Simulation summary

A (1 0 0)-oriented surface of GeNiSiTi [Pmn2_1, #31] (thickness t = 3.9 Å) was studied in DFT-PBE, where its γ_surf equals 1.21 J m-2. Within r2SCAN+D4, rock-salt indium antimonide (remark: doubtful) is found to have a N(E) within ~0.4 eV of EF of 0.536 states/eV per atom. A (1 1 0)-oriented surface of AlLuMgY [F-43m, #216] (thickness t = 10.2 Å) was studied in DFT-PBEsol, where its ⟨dNN⟩ equals 3.080 angstrom, its film thickness t from the outermost nuclear positions equals 8.280 angstrom and its shortest interatomic distance equals 3.046 angstrom. Within DFT (LDA), orthorhombic palladium monosilicide is found to have a N(E) within ~0.2 eV of EF of 0.236 states/eV per atom. In substituting for Cd (next to 4 Te) in Mg2Cd2STe3 [Pmm2] (1 in 8) was studied in HSE06+D3(BJ) (remark: doubtful), where its net μ_spin per cell equals 1 μB. Within DFT-r2SCAN, a substitutional zinc impurity at the boron site in calcite-type gallium borate [R-3c, #167] (on 1 of 8 sublattice sites) is found to have a substitution energy E_sub of 6.47 eV. Within PBEsol+U, a (010) thin film of cadmium stannate (~10 Å thick, outermost Cd replaced by Zn) is found to have a valence band maximum below the vacuum level of 6.78 eV. A (0 1 0)-oriented surface of Ge2NiPt [Pmn2_1, #31] (thickness t = 5.6 Å) was studied in CHGNet 0.3.0 (machine-learned potential), where its γ_surf equals 0.97 J m-2. A neutral cadmium vacancy in Be3CdSSe3 [R3m, #160] (32-atom supercell) was studied in WC (remark: doubtful: the moment doesn't fit the electron count, so bands are partly filled on this k-mesh), where its calculated maximum gap around the Fermi energy equals 2.543 eV and its calculated E_gap (HOMO-LUMO) equals 0.000 eV. Within PET-OMat-S (machine-learned potential), CSi6Sn [R3m, #160] is found to have a volume of 19.0 A^3/atom. A two-dimensional structure of Ge2SSe was studied in HSEsol, where its valence band maximum below the vacuum level equals 4.64 eV. CdInGaSe4 [I-4] was studied in revPBE, where its ΔEf equals -0.64 eV atom⁻¹. Within Stillinger-Weber (force field), a (11-20)-oriented surface of Cd4S3Se [P3m1, #156] (thickness t = 10.6 Å) is found to have a γ_surf of 0.87 J m-2. CaZn2Pd3 [P6/mmm] was studied in PET-OMat-S (machine-learned potential), where its Voigt–Reuss–Hill shear modulus equals 43.06 GPa, its Hill-averaged Young's modulus equals 112.1 GPa, its C11 equals 138.6 GPa, its C12 equals 59.21 GPa, its C13 equals 69.39 GPa and its C33 equals 186.7 GPa. Mo3Ni2 [C2/m, #12] was studied in EAM (force field), where its Debye temperature from elastic constants equals 389.2 K. Substitutional lead in niobium [Im-3m, #229] (on 1 of 32 sublattice sites) was studied in DFT-PBE, where its unit cell dimension a equals 3.317 angstrom, its average bond length at the dopant site (8 nearest neighbors) equals 2.956 angstrom and its relative variation of the volume per atom equals 0.882 %. Ge3Se4Sn [Pm-3m, #221] was studied in DFT-r2SCAN, where its volume equals 23.6 A^3/atom. A (0 1 0)-oriented surface of rubidium aluminate [Pna2_1, #33] (thickness t = 8.0 Å) was studied in DFT-PBE, where its ⟨dNN⟩ equals 2.006 angstrom, its film thickness t from the outermost nuclear positions equals 7.044 angstrom and its shortest interatomic distance equals 1.682 angstrom. Na2NbO6Ta [C2, #5] was studied in MACE-MPA-0 (machine-learned potential), where its volume equals 14.1 A^3/atom. Within SevenNet-l3i5 (machine-learned potential), a neutral germanium vacancy in Ge2O6PbSr [P4/mmm, #123] (30-atom supercell, referenced to the pure elements) is found to have a formation energy E_f of 4.51 eV. Within SevenNet-l3i5 (machine-learned potential), the (001) surface of YNbO4 [P2/c] (7.9 Å film) is found to have a γ_surf of 0.78 J m-2. Within r2SCAN+D4+SOC, a substitutional zinc impurity at the aluminum site in AlAs4In3 [P-43m, #215] (on 1 of 4 sublattice sites) (remark: doubtful: it includes the strain energy of another functional's geometry) is found to have a substitution energy E_sub of 1.09 eV. Within PBE+D3(BJ), Hf4Se10Zr [C2/m, #12] is found to have a ΔEf of -1.34 eV atom⁻¹. The neutral bromine self-interstitial in Br2InK [P-3m1, #164] (36-atom supercell, referenced to the pure elements) was studied in RPBE (remark: doubtful: it includes the strain energy of another functional's geometry), where its formation energy E_f equals 0.90 eV. Within HSE06@PBE, the (110) surface of CsKTe3 [Cmc21] (13.9 Å film) is found to have an E_vac − E_CBM of 3.53 eV. The (010) surface of Sb4SeTe5 [Cm] (8.5 Å film) was studied in DFT-PBE, where its valence band maximum below the vacuum level equals 4.95 eV. Within DFT (LDA), Mn substituting for Cu (site 1 of 4) in Pt2NiCu9 [P4/mmm] (5.56% Mn) is found to have a unit cell dimension a of 3.610 angstrom, a c-axis length of 10.65 angstrom, an average bond length at the dopant site (12 nearest neighbors) of 2.531 angstrom and a relative variation of the volume per atom of 0.553 %. A substitutional nitrogen impurity at the oxygen site (next to 1 Ta and 2 W) in O4TaW [Cmmm, #65] (doped with 25% nitrogen) was studied in revPBE (remark: doubtful: the cell's symmetry or starting geometry may have kept it from a lower structure), where its N(E) within ~0.4 eV of EF equals 0.540 states/eV per atom. HfO9Pb3SnZr [Pm, #6] was studied in MACE-MPA-0 (machine-learned potential), where its highest zone-center phonon frequency of the computed cell equals 724.5 1/cm and its energy relative to the composition-weighted average of Pb3ZrSn2O9 and Pb3ZrHf2O9 in their Amm2 forms equals -1.343 meV per atom. A (1 1 1)-oriented surface of diamond (carbon) (12.3 Å film with H-terminated surfaces) was studied in DFT-r2SCAN, where its valence band maximum below the vacuum level equals 3.58 eV. Within DFT-PBEsol, Al2CuNi [P4/mmm, #123] is found to have a N(E) within ~0.4 eV of EF of 0.251 states/eV per atom. Within DFT-PBE, a (11-20)-oriented surface of Al2InP3 [P3m1, #156] (thickness t = 4.0 Å) is found to have an E_vac − E_CBM of 3.69 eV.